DFT results

- LaNiRhSn2 [P4/nmm]: MS1 (remark: doubtful: it includes the strain energy of another functional's geometry) ΔHf -0.76 eV/atom
- V2Al [I4/mcm]: PET-OMat-S (machine-learned potential) ΔHf 0.07 eV/atom
- NbCu2Al [Fm-3m]: SOGGA ΔHf -0.07 eV/atom
- HfZr7C4As [R3m]: DFT-PBEsol ΔHf -0.78 eV/atom
- La2PdNiSb2 [P-6m2]: DFT-PBEsol ΔHf -0.99 eV/atom
- Cr3B2 [P4/mbm]: MACE-MPA-0 (machine-learned potential) ΔHf -0.44 eV/atom
- Sr2CaBi2 [Cmc21]: SevenNet-0 (machine-learned potential) ΔHf -0.87 eV/atom
- MgGeZn4O6 [P3]: DFT (LDA) (remark: doubtful: it includes the strain energy of another functional's geometry) ΔHf -1.84 eV/atom
- NbRu2Li [Fm-3m]: hybrid DFT (HSE06) ΔHf -0.21 eV/atom
- CoAgSn6 [R-3]: DFT (LDA) ΔHf 0.12 eV/atom
- Cs2Sc2As2O [I4/mmm]: hybrid DFT (HSE06) (remark: doubtful: it includes the strain energy of another functional's geometry) ΔHf -1.62 eV/atom
- Ce2Cu2O2TeS [Imma]: MACE-MPA-0 (machine-learned potential) ΔHf -1.93 eV/atom
- Ba3Zn2Sn2Pb2 [Cm]: BEEF-vdW ΔHf -0.49 eV/atom
- Mn2Fe2CoNi3 [Fmmm]: PET-OMat-S (machine-learned potential) (remark: doubtful: the cells may differ in a second way, such as a distortion that only some of them made, so their differences needn't come from the stated change) ΔHf 0.00 eV/atom
- PbSn2HgSe4 [Imma], 62% unlike-species pairs, Imma ordering: DFT (LDA) (remark: doubtful: it includes the strain energy of another functional's geometry) ΔHf -0.35 eV/atom
- Cd2Pb [Fm-3m]: PET-OMat-S (machine-learned potential) ΔHf 0.17 eV/atom
- RhAgCuAl5 [P3m1]: hybrid DFT (HSE06) (remark: doubtful: it includes the strain energy of another functional's geometry) ΔHf -0.38 eV/atom
- Ta2CoAl4 [Cm]: DFT (LDA) (remark: doubtful: it includes the strain energy of another functional's geometry) ΔHf -0.20 eV/atom
- V2FeNi3 [P4/mmm]: DFT (r2SCAN) ΔHf -0.15 eV/atom
- Cu2AlGaO4 [P-6m2]: hybrid DFT (HSE06) ΔHf -1.80 eV/atom
- Ni2CoIn2 [P3m1]: DFT-PBEsol ΔHf 0.07 eV/atom
- Cd6Si2NF [Fm-3m]: PET-MAD-S 1.6 (machine-learned potential) ΔHf 0.25 eV/atom
- In3Al3As4Bi2 [Cm]: DFT (r2SCAN) ΔHf -0.28 eV/atom
- Mn2Rh3P [P-3m1]: TM ΔHf -0.35 eV/atom
- In2Ga2N3As [Pm]: PET-MAD-S 1.6 (machine-learned potential) ΔHf -0.04 eV/atom
- BaCaSbH [P63mc]: MACE-MPA-0 (machine-learned potential) ΔHf -0.84 eV/atom
- Cr3Ni [Cmmm]: DFT (r2SCAN) ΔHf 0.26 eV/atom
- tetraarsenic trisulfide [R-3m]: DFT (LDA) (remark: doubtful: it relaxed to a cell whose proportions differ from the given one's by over 8%) ΔHf -0.20 eV/atom
- Pb2Si5C [P3m1]: DFT (r2SCAN) ΔHf 0.67 eV/atom
- NbMo3 [Immm]: RPA@r2SCAN ΔHf -0.08 eV/atom
- Fe5Hg [Cmmm]: hybrid DFT (HSE06) ΔHf 0.12 eV/atom
- bismuth niobate [I41/amd]: DFT-PBEsol (remark: doubtful: two programs disagree under PBEsol) ΔHf -2.11 eV/atom